crystal & symmetry & theory & a-axis length [Å] & lattice parameter b [Å] & lattice parameter c [Å] & density [g cm⁻³] & ⟨d$_{NN}$⟩ [Å] & β (conventional cell) [degrees] \\
\hline
CrCo$_{2}$ & Cm & PBEsol & 8.971 & 2.447 & 5.797 & 9.148 & 2.417 & 104.3 \\